Computed values

- Mg5Pb (space group R32), neutral Mg vacancy defect (VMg) (next to 9 Mg and 3 Pb), 24-atom cell: GGA-PBEsol mean outward shift of the defect site's first shell of neighbours -0.026 Å, largest shift of a host atom 0.057 Å
- PbSbO2Br (space group I4mm), neutral Pb-on-Sb antisite, 25-atom cell: GGA-PBE mean outward shift of the defect site's first shell of neighbours 0.252 Å, largest shift of a host atom 0.258 Å
- Ge4Si (space group C2/m), neutral Si vacancy defect (VSi), 30-atom cell: GGA-PBE mean outward shift of the defect site's first shell of neighbours -0.279 Å, largest shift of a host atom 0.359 Å
- HfO8Ti2Zr (space group Pmm2), neutral O vacancy defect (VO) (site 5 of 8), 24-atom cell: GGA-PBE mean outward shift of the defect site's first shell of neighbours 0.037 Å, largest shift of a host atom 0.071 Å